{"compound": "Pb at the Σ9 (221)[1-10] symmetric tilt grain boundary in fcc Cu", "system": "one solute atom per 0.77 nm²", "method": "PBEsol", "remark": "only its sign in r2SCAN was checked against measurements", "change in Griffith work of interfacial separation per solute atom (Rice-Wang, negative if embrittling), solute kept at the site where cleavage finds it [eV]": -1.65}
{"compound": "W at the Σ17 (530)[001] STGB in bcc Mo", "system": "1 solute atom per 0.87 nm²", "method": "RPBE", "remark": "only its sign in r2SCAN was checked against measurements", "change in Griffith work of interfacial separation per solute atom (Rice-Wang, negative if embrittling), solute at the energetically preferred site on either fracture surface [eV]": -0.02}
{"compound": "H at the (11-23)[1-100] symmetric tilt grain boundary in hcp Ru", "system": "one solute atom per 0.83 nm²", "method": "RPBE", "remark": "only its sign in r2SCAN was checked against measurements", "change in Griffith work of interfacial separation per solute atom (Rice-Wang, negative if embrittling), solute at the energetically preferred site on either fracture surface [eV]": -0.73}
{"compound": "F at the Σ9 (114)[1-10] symmetric tilt grain boundary in fcc Rh", "system": "one solute atom per 1.23 nm²", "method": "r2SCAN", "remark": "only its sign was checked against measurements; the host has moments that may be an artifact; the fracture surfaces are metastable", "change in Griffith work of interfacial separation per solute atom (Rice-Wang, negative if embrittling), solute kept at the site where cleavage finds it [eV]": -2.95, "change in work of separation per unit area (solute left in its as-cleaved position) [J/m2]": -0.39}
{"compound": "substitutional Zr at the Al site of the Σ5 (310)[001] symmetric tilt grain boundary in CsCl-type NiAl", "system": "1 solute atom per 0.78 nm²", "method": "PBEsol", "remark": "not checked against measurements", "change in Griffith work of interfacial separation per solute atom (Rice-Wang, negative if embrittling), solute kept at the site where cleavage finds it [eV]": 0.31}